HSE06 run on TaRuRh₂ (space group #63) finished: formation energy = -0.63 eV per atom
HSE06 run on NbNi2Zn3 (space group P4/mmm) (remark: doubtful: it includes the strain energy of another functional's geometry) finished: formation energy = -0.17 eV per atom
r2SCAN+D3(BJ) run on In₄GaAs₄Sb (space group #44) finished: formation energy = -0.31 eV per atom
PBEsol run on Al5As2P2Sb (space group Imm2) finished: formation energy = -0.40 eV per atom
HSE06 run on Cs₃RbK₂Sb₂ (space group #156) (remark: doubtful: it includes the strain energy of another functional's geometry) finished: formation energy = -0.45 eV per atom
r²SCAN run on SrMgGa4 (space group P6/mmm) finished: formation energy = -0.36 eV per atom
HSE06 run on Be₄Si₄SbNAs₆ (space group #1) finished: formation energy = -0.22 eV per atom
MS-B86bl run on Ta₅WAs₆ (space group #38) (remark: doubtful: it includes the strain energy of another functional's geometry) finished: formation energy = -0.40 eV per atom